Calculated properties

(101) face of α-cristobalite (SiO$_2$) bearing 4.9 single silanols (≡Si–OH) per square nanometre, reaction La-O-H* + Zr(NMe2)4 → La-O-Zr(NMe2)3* + HNMe2 (next cycle's ligand exchange; following O-H* + LaCp3 → O-La(C5H5)2* + CpH and then O-La(C5H5)2* + H2O → O-La(C5H5)(OH)* + CpH and then O-La(C5H5)(OH)* + H2O → O-La(OH)2* + CpH; the grafted La is bonded to two O and two OH of the surface), 1.63 nm² cell / r²SCAN+rVV10 (remark: the starting surface has a lower form) / highest occupied level of the slab relative to the vacuum level before the reaction -7.07 eV / lowest unoccupied energy level of the starting slab with respect to vacuum -1.37 eV / Δμ$_⊥$ per cell (TS minus unreacted surface, positive toward vacuum) 0.45 e Å
Si0.5Ge0.5(100)-(2×1), with one Cl on each dimer atom, etch step (*Si)2SiCl2 → the surface without it + SiCl2(g) (SiCl2 leaving; once the site has reacted with 1 HCl), at the Si that starts bonded to Cl at 2.06, Cl at 2.07, Si at 2.36 and Si at 2.38 Å, whose 2.36 Å bond breaks, whose 2.38 Å bond breaks, 1.22 nm² cell / r²SCAN+rVV10 (remark: includes the strain of a crowded layer; its k-points omit Γ, so the gap may be too wide; one random arrangement of the alloy; other bonds change too) / slab HOMO energy vs. vacuum after reaction, with any gas-phase product removed -6.32 eV / vacuum-aligned lowest unoccupied level of the product slab, free of gaseous products -5.59 eV
Si(110) with a monolayer of H (one on each outermost Si atom), etch step (*Si)(*SiH)2Si• + C2F6(g) → (*Si)(*SiH)2SiF + CF3(CF2)(g) (the dangling bond taking F from C2F6), 1.25 nm² cell / r²SCAN+rVV10 (remark: its k-points omit Γ, so the gap may be too wide) / highest occupied level of the slab relative to the vacuum level before reaction -5.07 eV / pre-reaction lowest unoccupied energy level of the slab with respect to vacuum -3.87 eV / slab HOMO energy vs. vacuum after reaction, with any gas-phase product removed -5.45 eV
hydroxylated α-phase Al$_2$O$_3$(0001) at 15.3 bridging OH per nm², reaction O-H* + Pt(acac)2 → O-Pt(acac)* + Hacac (first ligand exchange), 1.37 nm² cell / r²SCAN+rVV10 / highest occupied level of the slab relative to the vacuum level before the reaction -5.57 eV / lowest unoccupied energy level of the starting slab with respect to vacuum -0.60 eV / energy of the slab's highest occupied state with respect to vacuum after reaction and desorption of any gaseous byproduct -4.62 eV / lowest unoccupied energy level of the product slab with respect to vacuum, without any gaseous by-product -1.71 eV